DFT results

[PBEsol] orthorhombic ordered Hf₀.₂₅Zr₀.₇₅N (space group Pmmm, #47): bulk modulus = 274 GPa
[PBEsol] tetragonal AuCa₂ (space group I4/mmm, #139), on the lattice of Ca2Rh: resistivity times mean free path, ρλ (along c) = 12.08 10⁻¹⁶ Ω m²
[SevenNet-0 (machine-learned potential)] As2TlO4F (space group C2/m) (remark: doubtful: it relaxed to a cell whose proportions differ from the given one's by over 8%): energy of formation = -1.05 eV per atom
[HSEsol] cubic GaMnRh₂ (space group Fm3̄m, #225), -0.75% uniaxial strain along [001]: net moment = 1.18 μB per atom
[r2SCAN] rhombohedral ordered MgSe₀.₅Te₀.₅ (space group R3m, #160) (remark: without LO-TO splitting): top optical phonon = 303 cm⁻¹
[LDA] orthorhombic SiS2 (space group Ibam) (remark: doubtful: it relaxed to a cell whose proportions differ from the given one's by over 8%): energy of formation = -0.72 eV per atom [measured: formation enthalpy -250.6 kJ/mol, or -0.8658 eV/atom (298 K)]
[HSE06] tetragonal NiRu₃Si₂ (space group P4̄m2, #115): density of states within about 0.2 eV of the Fermi level = 0.613 states/eV per atom
[PBEsol] rhombohedral AlAs₄BIn₂ (space group R3m, #160): energy of formation = 0.02 eV per atom